DFT results

According to PBEsol, the asymmetric 61.9° grain boundary (1 -5 5)/(-7 -1 1) (Σ17) in A15 Mo3Si (remark: not checked against measurements) has a grain boundary energy of 1.85 J/m².

At the RPBE level, the β-Sn (101)[010] symmetric tilt grain boundary (remark: the same calculation in r2SCAN missed its lab check; may depend on the cell's size; sensitive to the k-points) shows a grain boundary energy of 0.055 J/m².